DFT results

normal spinel magnesium aluminum oxide, palladium incorporated on the aluminum sublattice by DD-RSH-CAM → luminescence band width at 300 K for capture of a hole by the defect with charge -1 0.84 eV
c-silicon, substitutional niobium dopant by DD-RSH-CAM → luminescence band width at 300 K for capture of a hole by the defect with charge -1 0.20 eV
zinc-blende boron phosphide (F-43m), manganese incorporated on the boron sublattice by DD-RSH-CAM (remark: this method missed its lab check on levels) → luminescence band width at 300 K for capture of a hole by the defect with charge -1 0.23 eV
Al2SbAs (P-4m2), Sn on As's site, an ordered alloy by DD-RSH-CAM (remark: this method missed its lab check on levels) → photoluminescence linewidth at 300 K for recombination of a conduction-band electron with the defect in charge state 0 0.27 eV
ordered In0.125Al0.875N (Cm), palladium incorporated on the indium sublattice, alloy with ordered site occupancies by DD-RSH-CAM → luminescence band width at 300 K for capture of a hole by the defect with charge -1 0.51 eV
α-molybdenum(VI) oxide (Pnma), argon at an interstitial site by HSE06 (remark: a lower state may be missing; the carriers may be the host's own; a less sure level; a charge may not be stable; this method missed its lab check on levels) → luminescence band width at 300 K for capture of a hole by the defect with charge -1 0.67 eV
rhombohedral BTO, platinum incorporated on the titanium sublattice by DD-RSH-CAM → luminescence band width at 300 K for capture of a hole by the defect with charge -1 0.82 eV
cubic STO, palladium at an interstitial site by DD-RSH-CAM (remark: a lower state may be missing; this method missed its lab check on levels) → luminescence band width at 300 K for capture of a hole by the defect with charge +1 0.76 eV
ordered Ga0.75Al0.25P (P-43m), molybdenum at an interstitial site, alloy with ordered site occupancies by HSE06 (remark: a lower state may be missing; this method missed its lab check on levels) → photoluminescence linewidth at 300 K for recombination of a conduction-band electron with the defect in charge state +1 0.23 eV
InAl3As4 (P-43m), C on Al's site, an ordered alloy by DD-RSH-CAM (remark: this method missed its lab check on levels) → luminescence band width at 300 K for capture of a hole by the defect with charge 0 0.25 eV
ordered Ga0.875Al0.125As (F-43m), antimony incorporated on the gallium sublattice, alloy with ordered site occupancy, 4a crystallographic site with 4 adjacent arsenic atoms, 2.46 Å away on average by DD-RSH-CAM → luminescence band width at 300 K for capture of a hole by the defect with charge +1 0.26 eV
rhombohedral LN (R3c), manganese incorporated on the lithium sublattice by HSE06 (remark: a less sure level; this method missed its lab check on levels) → luminescence band width at 300 K for capture of a hole by the defect with charge +1 0.82 eV
ordered Mg0.25Zn0.75Se (P-43m), titanium incorporated on the zinc sublattice, alloy with ordered site occupancies by DD-RSH-CAM (remark: this method missed its lab check on levels) → luminescence band width at 300 K for capture of a hole by the defect with charge 0 0.35 eV
ordered Mg0.125Zn0.875Se (F-43m), lead incorporated on the magnesium sublattice, alloy with ordered site occupancies by DD-RSH-CAM → photoluminescence linewidth at 300 K for recombination of a conduction-band electron with the defect in charge state +1 0.33 eV
ordered Mg0.5Zn0.5Se (P-4m2), scandium incorporated on the magnesium sublattice, alloy with ordered site occupancies by DD-RSH-CAM (remark: this method missed its lab check on levels) → luminescence band width at 300 K for capture of a hole by the defect with charge 0 0.34 eV
3R-molybdenum disulphide, iodine incorporated on the sulfur sublattice, 3a site, CN = 3 (Mo), d_avg = 2.40 Å by DD-RSH-CAM (remark: this method missed its lab check on levels) → luminescence band width at 300 K for capture of a hole by the defect with charge 0 0.18 eV